First-principles data

| Formula | Space group | System | Method | Remark | Result |
|---|---|---|---|---|---|
| monoclinic K₂CdAsH | P2₁/m | - | r²SCAN | - | a-axis length 7.322 angstrom; length of lattice vector b 4.544 angstrom; lattice parameter c 8.055 angstrom |
| La3PSe2 | C2/m | - | PET-OMat-S (machine-learned potential) | - | V/N 28.2 Å^3/atom |
| rhombohedral Hf₂Mo₃Cr | R3̄m | - | WC | - | density of states N(E) averaged over approximately E_F ± 0.4 eV 0.650 states/eV per atom |
| rhombohedral AgIn₃Sn₂S₈ | R3m | Bi at the Sn position (6-fold site), 1 in every 4 substituted | PBEsol | - | density of states N(E) averaged over approximately E_F ± 0.4 eV 0.088 states/eV per atom |
| rhombohedral BaCu | R3̄m | - | r²SCAN | - | a-axis length 4.461 angstrom; lattice parameter c 25.00 angstrom |
| orthorhombic BaIr₂Ga₃ | Cmcm | - | LAK | - | density of states N(E) averaged over approximately E_F ± 0.4 eV 0.396 states/eV per atom |
| triclinic PbSnS₂ | P1̄ | neutral Sn vacancy defect, 32-site supercell, all Δμ = 0 relative to the elemental phases | PBEsol | doubtful | energy of formation 0.93 eV |
| monoclinic Ti₄CoPt₃Si₄ | Pm | neutral Ti vacancy defect (next to 1 Co, 5 Pt, 5 Si and 4 Ti), 24 atoms per supercell | r²SCAN+SOC | - | density of states N(E) averaged over approximately E_F ± 0.4 eV 0.627 states/eV per atom |
| HfNb2B4 | Immm | - | r²SCAN+D3(BJ)-ATM | - | density of states N(E) averaged over approximately E_F ± 0.4 eV 0.166 states/eV per atom |
| (100) orthorhombic Sr₂BeP₂ surface | Cmc2₁ | 5.9 Å thick layer | r²SCAN | - | surface energy per unit area 0.85 J/m2 |
| (010) monoclinic Ba₇Sb₄O surface | C2/m | 8.5 Å thick layer | PBEsol | - | surface energy per unit area 0.47 J/m2 |
| tetragonal Tl₂HgSiTe₄ | I4̄2m | neutral H at an interstitial site, 32-site supercell, all Δμ = 0 relative to the elemental phases | mBEEF | doubtful: it includes the strain energy of another functional's geometry | energy of formation 0.87 eV |
| tetragonal MgNi₂AuN | P4/mmm | - | HSE06 | - | incompressibility 160 GPa |
| (010) orthorhombic SrLaAgSTe₂ surface | Cmcm | 21.6 Å thick layer | HSE06 | - | ionization energy 4.23 eV |
| (100) orthorhombic TiCu₂ surface | Cmcm | 7.9 Å thick layer | PBEsol | - | electron work function 4.90 eV |
| tetragonal CaIn₂Ga₂ | I4/mmm | neutral In vacancy defect, 25-site supercell, all Δμ = 0 relative to the elemental phases | PBEsol | - | energy of formation 0.25 eV |
| rhombohedral V₂AlN | R3̄m | neutral N self-interstitial, 28-site supercell, all Δμ = 0 relative to the elemental phases | rMS-RPBEl | doubtful: it includes the strain energy of another functional's geometry | energy of formation -0.70 eV |
| trigonal HfTa₅N₆ | P3̄m1 | - | HISS | - | density of states N(E) averaged over approximately E_F ± 0.4 eV 0.224 states/eV per atom |
| rhombohedral ZnGeN₂ | R3m | neutral antisite Ge on the Zn sublattice, 28 atoms per supercell | r²SCAN | - | average outward relaxation of the first-neighbor shell around the defect -0.104 angstrom; maximum change in position of a host atom 0.107 angstrom |
| D022 TaAl₃ | - | Ti at the Al position (site 1 of 2), dopant: Ti, 6.67% | HSE12s | - | density of states N(E) averaged over approximately E_F ± 0.4 eV 0.197 states/eV per atom |
| (100) tetragonal LaZr₂Ga₂ surface | I4/mmm | 8.5 Å thick layer | AM05 | doubtful: it includes the strain energy of another functional's geometry | surface energy per unit area 1.59 J/m2 |
| Fe3Ni4Ga | I4/mmm | - | r²SCAN | - | density of states N(E) averaged over approximately E_F ± 0.4 eV 0.592 states/eV per atom; DOS spin polarization near E_F -48.61 %; highest spin moment of any atom 3.034 μ_B |
| rhombohedral K₅LiSb₂ | R3̄m | - | r²SCAN | - | electron effective mass m* 0.18 mₑ |
| Cs4Sb2O5 | Cm | - | HSE06 | - | formation energy per atom -1.51 eV atom⁻¹ |